Crystal; Space group; Theory; ΔH_mix relative to TiFe2Si (Fm-3m) and TiRu2Si (Fm-3m) [meV atom⁻¹]
RuFe5Ti3Si3; No. 44; RPA@r2SCAN; 22.49